Computed values

reaction Ru(chd)* → Ru* + chd* on Ru(10-11), chd: 1,3-cyclohexadiene; harmonic transition-state theory on r2SCAN+rVV10//rev-vdW-DF2 (remark: the same calculation in rev-vdW-DF2 missed its lab check on barriers; DFT didn't follow the whole path); log10 k_fwd (s⁻¹) at 200 °C: 0.3; log10 k_fwd (s⁻¹) at 300 °C: 2.5; log10 k_fwd (s⁻¹) at 400 °C: 4.0; log10 of the backward rate constant in site⁻¹ s⁻¹ at 300 °C and unit coverages: 0.6
MoO₂Br₂* + BH₂* → MoO₂Br* + BH₂Br* on Mo(110); harmonic transition-state theory on RPBE//rev-vdW-DF2; log10 of the forward rate constant in site⁻¹ s⁻¹ at 200 °C and unit coverages: 1.9; log10 of the forward rate constant in site⁻¹ s⁻¹ at 300 °C and unit coverages: 3.8; log10 of the forward rate constant in site⁻¹ s⁻¹ at 400 °C and unit coverages: 5.1; log10 of the backward rate constant in site⁻¹ s⁻¹ at 300 °C and unit coverages: 9.9